* monoclinic Na3ErV2O8 (No. 14): PBE+U lattice parameter a 5.580 Å, b-axis length 9.830 Å, lattice parameter c 8.916 Å, β (conventional cell) 125.4 °
* monoclinic TiVGeSi3 (No. 5), +1.6% [001] uniaxial strain: DFT (PBE) lattice parameter a 4.764 Å, b-axis length 8.221 Å, lattice parameter c 4.958 Å, crystal density 5.032 g/cm3, average nearest-neighbor distance 2.545 Å, smallest first-neighbour distance of titanium 2.555 Å
* tetragonal Y3InN4 (No. 139): DFT (PBEsol) lattice parameter a 4.821 Å, lattice parameter c 9.607 Å, crystal density 6.508 g/cm3, average nearest-neighbor distance 2.387 Å
* triclinic InGaAl2S5O (No. 1), (001) plane strained biaxially by +3%: DFT (PBEsol) lattice parameter a 7.524 Å, b-axis length 7.990 Å, lattice parameter c 7.846 Å, crystal density 3.520 g/cm3, average nearest-neighbor distance 2.167 Å, smallest first-neighbour distance of indium 2.087 Å